Simulation summary

Q: What does r2SCAN+rVV10//rev-vdW-DF2 give for the reaction IrCl(CO)3* → Ir(CO)3* + Cl* on Ir(111) precovered with 15.5 Zn per nm² (1.03 nm² cell) (remark: the same calculation in rev-vdW-DF2 missed its lab check on clean surfaces' barriers; DFT didn't follow the whole path)?
A: The apparent activation energy relative to the gas-phase reactant is -1.63 eV.

Task: estimate the RPBE//rev-vdW-DF2 result for the reaction MoO2(acac)2* → MoO(acac)2* + O* on Mo(110) precovered with 9.1 CO per nm² (1.75 nm² cell, acac: acetylacetonate) (remark: the barrier may be too high, as the path starts above the reactants' lowest state).
Answer: apparent activation energy relative to the gas-phase reactant 1.69 eV

Q: What does rev-vdW-DF2 give for the dissociation Rh(CH₂CHCH₂)(CO)₂* → Rh(CO)₂* + CH₂CHCH₂* on the Si-terminated RhSi(011) surface (MnP structure, axis setting b < a < c) precovered with 12.6 Si atoms per nm² (in-plane cell area 1.58 nm²) (remark: this method missed its lab check on clean surfaces' barriers; the search may have missed a lower arrangement of the layer)?
A: The apparent activation energy relative to the gas-phase reactant is -1.63 eV and the ΔETS relative to the clean surface (gas-phase reference for both) is 1.05 eV.

Q: What does optB88-vdW//rev-vdW-DF2 give for the dissociation of adsorbed SiH₄ into adsorbed SiH₃ and H on F-covered, Si-terminated tetragonal MoSi₂(112) (16.9 F nm⁻²) (in-plane cell area 1.24 nm²) (remark: the same calculation in rev-vdW-DF2 missed its lab check on clean surfaces' barriers; the layer has a lower arrangement that the search missed; the surface itself rearranges; the layer rearranges into a higher form than its reference, and a lower one may exist; may include a further rebuilding of the surface)?
A: The apparent activation energy relative to the gas-phase reactant is 1.41 eV and the ΔETS relative to the clean surface (gas-phase reference for both) is 1.13 eV.

Q: What does RPBE//rev-vdW-DF2 give for the reaction SiF2I2* → SiF2I* + I* on Ni/Si-terminated NiSi(010) (axes b < a < c)?
A: The apparent activation energy relative to the gas-phase reactant is 0.57 eV.

Q: What does r2SCAN+rVV10//rev-vdW-DF2 give for SiH₄* → SiH₃* + H* on CoSi₂(111), Si-terminated, 3.4 acac nm⁻² precoverage (1.49 nm² cell, acac: acetylacetonate) (remark: the same calculation in rev-vdW-DF2 missed its lab check on clean surfaces' barriers; the layer has a lower arrangement that the search missed; the surface itself rearranges; counts from the reactant's rearranged layer; the top may be too high, as its layer is in a higher form than the reactant's)?
A: The apparent activation energy relative to the gas-phase reactant is 2.01 eV.

Task: estimate the optB88-vdW//rev-vdW-DF2 result for the reaction Ni(tmeda)Cl2* → Ni(CH3N(CH3)CH2CHN(CH3)CH3)Cl2* + H* on Al/Ni-terminated NiAl(110) precovered with 21.9 Ni per nm² (1.64 nm² cell, tmeda: tetramethylethylenediamine) (remark: the same calculation in rev-vdW-DF2 missed its lab check on clean surfaces' barriers; the barrier may be too low, as DFT didn't follow the whole path).
Answer: apparent activation energy relative to the gas-phase reactant -1.43 eV and ΔETS relative to the clean surface (gas-phase reference for both) -1.94 eV

Task: estimate the RPBE//rev-vdW-DF2 result for the reaction RhCl(CO)2* → Rh(CO)2* + Cl* on Rh(111) precovered with 5.0 C2H5 per nm² (1.01 nm² cell).
Answer: apparent activation energy relative to the gas-phase reactant 0.16 eV and ΔETS relative to the clean surface (gas-phase reference for both) 1.89 eV